1. monoclinic Ga1 In1 Nb4 (space group C2/m): MACE-MPA-0 (machine-learned potential) bulk modulus 150 GPa
2. tetragonal Ga1 O2 S1 Y1 (space group P4mm): GGA-PBEsol bulk modulus 114 GPa
3. tetragonal Br4 Cu1 Sr1 (space group I4/mcm): GGA-PBEsol (remark: doubtful) bulk modulus 33 GPa
4. BaSr2CaSe4 (space group P2/m): PET-OMAD-S+D3(BJ) (machine-learned potential) bulk modulus 49 GPa
5. Ga4AlBN6 (space group R3): GGA-PBEsol bulk modulus 209 GPa
6. monoclinic Cu2 Mg1 Se1 Sn1 Te3 (space group Cm): PET-MAD-S 1.6+D3(BJ) (machine-learned potential) bulk modulus 51 GPa
7. orthorhombic Mn4 Ni1 Pt1 (space group Cmmm): r²SCAN (remark: doubtful: it relaxed to a cell whose proportions differ from the given one's by over 8%) bulk modulus 91 GPa
8. orthorhombic Cu1 Pt2 W1 (space group Pmmm): GGA-PBEsol bulk modulus 278 GPa
9. tetragonal Au2 Sb1 Sc1 (space group I4/mmm): PET-MAD-S 1.6 (machine-learned potential) bulk modulus 107 GPa
10. monoclinic I1 Mg1 S1 Sb1 Se1 (space group C2/m): PET-OMat-S (machine-learned potential) bulk modulus 27 GPa
11. MgYNiCu (space group F-43m): GGA-PBEsol bulk modulus 85 GPa
12. orthorhombic Cs1 Hg2 Li2 Rb1 S4 (space group Cmm2): PET-MAD-S 1.6 (machine-learned potential) bulk modulus 21 GPa
13. orthorhombic Ga1 In1 S2 (space group Pmn2$_1$): PET-OMat-S (machine-learned potential) (remark: doubtful: it relaxed to a cell whose proportions differ from the given one's by over 8%) bulk modulus 19 GPa
14. MgSn2As2 (space group Cmc21): MACE-MPA-0 (machine-learned potential) bulk modulus 35 GPa
15. monoclinic Cs1 In2 K1 O2 (space group Cm): MACE-MPA-0 (machine-learned potential) bulk modulus 14 GPa
16. orthorhombic Cu1 Ir1 Mo1 W1 (space group Pmmm): GGA-PBEsol bulk modulus 291 GPa
17. Sr2Bi2O7 (space group Imma): MACE-MPA-0 (machine-learned potential) bulk modulus 88 GPa
18. Al3As2Sb (space group P3m1): PET-OMat-S (machine-learned potential) bulk modulus 59 GPa
19. tetragonal As2 Cu1 Ga3 Se2 (space group P$\bar{4}$m2): DFT-LDA bulk modulus 76 GPa
20. trigonal Al2 B1 Ga1 Sb4 (space group P3m1): GGA-PBEsol bulk modulus 59 GPa
21. rhombohedral Ca1 Li2 Na2 P2 (space group R$\bar{3}$m): GGA-PBEsol bulk modulus 38 GPa
22. LiRuSb2O6 (space group R3): SevenNet-l3i5 (machine-learned potential) (remark: doubtful: it relaxed to a cell whose proportions differ from the given one's by over 8%) bulk modulus 71 GPa
23. cubic Bi1 Cu4 In4 Sb3 (space group P$\bar{4}$3m): GGA-PBEsol bulk modulus 73 GPa
24. rhombohedral F3 Na3 O3 Te1 (space group R3): SevenNet-l3i5 (machine-learned potential) bulk modulus 42 GPa
25. tetragonal In2 Ir2 Sr1 (space group I4/mmm): PET-OMat-S (machine-learned potential) bulk modulus 96 GPa
26. Li2AgAs (space group P63/mmc): PET-OMat-S (machine-learned potential) bulk modulus 46 GPa
27. MgZn2S2Se (space group P3m1): GGA-PBEsol bulk modulus 67 GPa
28. rhombohedral Bi4 Ir4 S3 Se1 (space group R3): GGA-PBEsol bulk modulus 143 GPa
29. tetragonal Ga1 Ir3 V2 (space group P4/mmm): GGA-PBEsol bulk modulus 279 GPa
30. RbKBaSnI6 (space group R3): MACE-MPA-0 (machine-learned potential) bulk modulus 15 GPa
31. trigonal Ag1 H6 K2 Rh1 (space group P$\bar{3}$m1): PET-OMAD-S (machine-learned potential) bulk modulus 25 GPa
32. monoclinic Ag2 Au1 Cl6 Rb3 (space group C2/m): GGA-PBEsol bulk modulus 10 GPa